First-principles data

Compound & Space group & System & Functional & Remark & Result \\
\hline
tetragonal BaLa2PtO5 & No. 127 & holes & HSE06+SOC & - & highest power factor normalised by the relaxation time at 300 K 10 ×10¹⁰ W/(m K² s); highest power factor normalised by the relaxation time at 600 K 15 ×10¹⁰ W/(m K² s); highest power factor normalised by the relaxation time at 900 K 15 ×10¹⁰ W/(m K² s) \\
rock-salt CsH & No. 225 & - & r2SCAN+rVV10 & - & single-axis rms displacement u_rms (Cs, 298 K) 0.197 Å; single-axis rms displacement u_rms (H, 298 K) 0.232 Å \\
hexagonal Ba5Ru2O9Br2 & No. 194 & - & HSE06 & - & optical dielectric constant 3.71; index of refraction (n) 1.93; Δn 0.062; reflectivity below the band gap 0.100; electronic dipole polarizability 43.3 Å³ per formula unit \\
CrB-type SrSi & Cmcm & - & r2SCAN+SOC & The undoped crystal's own electrons and holes change the coefficient by 10 μV/K or more up to 10²¹ per cm³ at 300 K, up to 10²¹ at 600 K and up to 10²¹ at 900 K, and the second set's often at heavier doping and lower temperature too. Those values, of which some even have their sign reversed, hang on the overlap, and on giving electrons and holes the same relaxation time. r2SCAN can close a real gap & intrinsic c-axis thermopower at 300 K 0 uV/K; intrinsic c-axis thermopower at 600 K -5 uV/K; intrinsic c-axis thermopower at 900 K -16 uV/K \\